Computed values

- Ba3Sr2Ag2 [C2/m]: r²SCAN second-order elastic constant C46 -0.2 GPa
- lithium tantalum osmium silicide LiTaOsSi [F-43m]: r²SCAN heat of formation -0.52 eV per atom
- Mn-Pt-Al compound MnPt3Al2 [Imma]: r²SCAN net magnetic moment μ 0.00 μB per atom
- simple cubic bismuth: r2SCAN+rVV10 K_0 54 GPa; vs lab value: Bi (trigonal, R-3m): bulk modulus = 32.5 GPa (single crystal, 300 K, Reuss value derived from single-crystal elastic constants)